Pt2LaB (P6_222, no. 180), (10-10) surface, Pt termination above La2B2; r2SCAN; vacuum work function 3.04 eV
hexagonal La2O3 (P-3m1), W on La's site; r²SCAN with HSE06 band edges (remark: further charges may be stable); no. of unpaired e⁻ (charge +3) 0.00; no. of unpaired e⁻ (charge +2) 1; no. of unpaired e⁻ (charge 0) 1; no. of unpaired e⁻ (charge -1) 2; no. of unpaired e⁻ (charge -3) 0.00
AlBiS3 (P2_1/c, no. 14), (001) surface, S termination above Al, from the bulk band edges; HSE06; CBM depth below vacuum 3.58 eV
LaKTe2 (R-3m, no. 166), F replacing Te, at the chemical potential limit most favorable to the defect; r²SCAN+rVV10 with HSE06 band edges; defect formation energy at the valence band maximum (q = +1) -0.73 eV; defect formation energy at the valence band maximum (q = 0) 1.42 eV
monoclinic WMgO4, magnesium–tungsten anti-site defect pair, charge: 0; r2SCAN; defect formation energy E_form of a closely spaced antisite pair 4.34 eV
monoclinic HfO2 (P21/c), W on Hf's site next to interstitial H; HSE06 (remark: some electrons of W_Hf–H_i(-3) may be the host's own); defect magnetic moment μ in the q = -3 state 0 Bohr magnetons
MgGeN2 (Cm, no. 8), C replacing N, lattice site 2a (0.2 0 0.09), host decomposition products as atomic reservoirs; r²SCAN with HSE06 band edges; defect formation energy at the valence band maximum (q = +2) 3.94 eV; defect formation energy at the valence band maximum (q = 0) 3.15 eV; defect formation energy at the valence band maximum (q = -1) 4.38 eV
GeTe2O6 (P2_1/c, no. 14), Sb replacing Te, at the chemical potential limit most favorable to the defect; r²SCAN with HSE06 band edges; formation energy with the Fermi level at midgap 1.05 eV
Al2GdSi2 (P-3m1, no. 164), (10-11) surface, Al termination above Si; r2SCAN; surface formation energy 0.85 J m⁻²
IrTm3 (Pnma, no. 62), (100) surface, 2 Tm termination above Ir; r2SCAN; tensile surface stress τ averaged over in-plane directions 0.9 N/m
diamond cubic Si (Fd-3m), Au on Si's site next to interstitial C; HSE06 (remark: Au_Si–C_i can rearrange into a lower defect; another spin is within 0.1 eV); defect magnetic moment μ in the q = 0 state 1 Bohr magnetons
Ba5V5O14 (P-3m1), (01-11) surface, ending in Ba over O; r2SCAN; vacuum work function 2.02 eV
chalcopyrite AgGaSe2 (I-42d), Ag on Ga's site, in the growth that favours it most; r²SCAN with HSE06 band edges (remark: further charges may be stable); formation energy with the Fermi level at midgap 0.87 eV
2H-MoS2, defect pair of C replacing S and Cl replacing S; HSE06; binding energy Eb for (C_S-Cl_S)^+1 from C_S^0 + Cl_S^+1 (positive if bound) 0.10 eV; binding energy Eb for (C_S-Cl_S)^0 from C_S^-1 + Cl_S^+1 (positive if bound) 0.66 eV; binding energy Eb for (C_S-Cl_S)^-1 from C_S^-1 + Cl_S^0 (positive if bound) 0.83 eV
ordered GeSe0.5S0.5 (Pmc2_1, no. 26); r²SCAN+rVV10 with HSE06 band edges; n-type doping limit below the CBM 0.62 eV
ZnGaInO4 (P2/m, no. 10), defect pair of Sn replacing Ga and a Ga monovacancy, alloy with ordered site occupancy; HSE06 (remark: v_Ga can rearrange into a lower defect); binding energy Eb for (Sn_Ga-V_Ga)^-2 from Sn_Ga^+1 + V_Ga^-3 (positive if bound) 1.43 eV